Computed values

amorphous Ge9Ag7Te84; r2SCAN with HSE06's shift (remark: a learned potential made the glass; this method failed a lab check: Tauc gap, between like materials); computed Tauc band gap 0.481 eV
glassy Zr0.66Hf0.34OxNy (N/(N+O) = 0.4); r2SCAN with HSE06's shift (remark: a learned potential made the glass); computed Tauc band gap 3.24 eV; refractive index (633 nm) 2.483
glassy Ti0.86Ba0.08Zr0.06O1.92; r2SCAN with HSE06's shift (remark: a learned potential made the glass); computed Tauc band gap 4.06 eV; refractive index (633 nm) 2.346
glassy Ge36Si27Te37; r2SCAN with HSE06's shift (remark: a learned potential made the glass; this method failed a lab check: Tauc gap, between like materials); computed Tauc band gap 0.616 eV